HSE06 hybrid DFT gives In₃Ga₂P₂Sb₃ [#5] a theoretical maximum gap around the Fermi energy of 0.809 eV and a theoretical energy of the lowest unoccupied state relative to the highest occupied state of 0.809 eV.
HSE06 hybrid DFT gives K₂Cd₂F₂BrCl₃ [#6] an E_f of -1.87 eV per atom.
r2SCAN meta-GGA gives Y3IrO [Cmcm] an E_f of -1.70 eV per atom.
r2SCAN meta-GGA gives a Ta₂WN₃(11-20) slab [#187] (8.7 Å thin film) a γ_surf of 2.61 J/m2.
WC predicts that La2Co [R-3m] has an average DOS within approximately ±0.4 eV of the Fermi level of 0.957 states/eV per atom.
MACE-MPA-0 (machine-learned potential) predicts that ScNiAl [#189] has a lowest optical phonon frequency at Γ (imaginary shown as negative) of 129.9 cm⁻¹.
r2SCAN meta-GGA gives a Sb_Zn center in ZnIn₃AsTe₄ [#1] (1/4 substitution) an a-axis length of 6.216 Å, a b lattice parameter of 7.587 Å, a lattice constant c of 7.684 Å, an average distance from the dopant site to its 4 nearest neighbors of 3.020 Å and a volume change per atom of 1.727 %.
DFT (PBEsol) predicts that a Pd₄Ag(001) slab [#71] (13.8 Å thin film) has an average DOS within approximately ±0.2 eV of the Fermi level of 1.801 states/eV per atom.
DFT (PBEsol) gives a (110)-cut slab of Cu₈Sb (~11 Å thick, outermost Cu replaced by Au) a mean NN distance of 2.565 Å, a vertical height h between the lowest and highest atoms of 11.15 Å and a minimum distance d_min from a substitution site to any atom in the rest of the slab of 2.759 Å.
DFT (PBEsol) predicts that an AlSn₄(001) slab [#68] (9.9 Å thin film) has a γ_surf of 0.53 J/m2.
r2SCAN+rVV10 gives FePt₄Ni₇ [#2] an average DOS within approximately ±0.4 eV of the Fermi level of 0.871 states/eV per atom, a spin polarization near the Fermi level of -62.61 % and a largest local magnetic moment (spin contribution) of 3.301 μ_B.
DFT (PBEsol) predicts that V₇Cr [#139] has an average DOS within approximately ±0.4 eV of the Fermi level of 1.494 states/eV per atom.
HSE06 hybrid DFT predicts that CsLiCu₂Br₄ [#23] has a theoretical minimum direct energy gap of 4.278 eV.
r2SCAN meta-GGA predicts that a S_Cl center in K₃YCl₆ [#148] (1/24 substitution) has a net spin magnetisation per cell of 1 μ_B and a largest local magnetic moment (spin contribution) of 0.734 μ_B.
r2SCAN meta-GGA predicts that Hf₇Ti₅N₁₆ [#6] has a cell volume per atom of 11.2 Å3/atom.
r2SCAN meta-GGA gives a neutral Si interstitial in Ge3Si [I-42d] (64-atom cell, Ge-rich) (remark: doubtful) an energy of formation of 4.46 eV.